r2SCAN+rVV10 gives hexagonal tungsten dinitride (WN₂) (P6̄m2) a net magnetization of 0.00 μB per atom.

r2SCAN gives rhombohedral YCuOS (R3̄m) a net magnetization of 0.00 μB per atom.

r2SCAN gives CuSe (R-3m) a net magnetization of 0.00 μB per atom.

r2SCAN gives SmNiBC (P4/nmm) (remark: 4f moments left out) a net magnetization of 0.00 μB per atom.

r2SCAN+rVV10 predicts that tetragonal Cd₂Al₂S₅ (P4̄) has a net magnetization of 0.00 μB per atom.

PBE gives cubic WIr₃ (Pm3̄m) a net magnetization of 0.00 μB per atom.

r2SCAN+rVV10 predicts that CsTlGe2Cl6 (R3) has a net magnetization of 0.00 μB per atom.

r2SCAN predicts that B1 lanthanum monoselenide has a net magnetization of 0.00 μB per atom.

r2SCAN predicts that SrSc4Si4 (Pmmn) has a net magnetization of 0.02 μB per atom.

r2SCAN predicts that Y2Be2SiO7 (P-421m) has a net magnetization of 0.00 μB per atom.

PBEsol gives orthorhombic Pd₇SnS (Amm2) a net magnetization of 0.00 μB per atom.

r2SCAN gives orthorhombic BaNiAs (Cmce) a net magnetization of 0.00 μB per atom.

r2SCAN predicts that monoclinic Zr₄N₅ (C2/m) has a net magnetization of 0.00 μB per atom.

HSE06+D3 predicts that orthorhombic CuSe₃Br (Pmna) has a net magnetization of 0.00 μB per atom.

r2SCAN predicts that orthorhombic Ga₃AlO₆ (Pna2₁) has a net magnetization of 0.00 μB per atom.

optB86b-vdW predicts that triclinic Tl₃GaS₃ (P1̄) has a net magnetization of 0.00 μB per atom.